{"compound": "CsGeI2Br", "space_group": "Pmmm", "method": "r²SCAN", "mean electron effective mass [electron masses]": 0.21}
{"compound": "Pb5Se2Te3", "space_group": "C2/m", "system": "(001) biaxial strain, ε = +0.5%", "method": "GGA-PBEsol", "remark": "doubtful", "mean electron effective mass [electron masses]": 0.12}